DFT results

At the vdW-DF2 level, CdSiP<sub>2</sub> [I-42d] shows a harmonic mean of the directional hole effective masses of 0.231 mₑ. In the lab, it shows a hole mass of 0.7 m_e (chalcopyrite).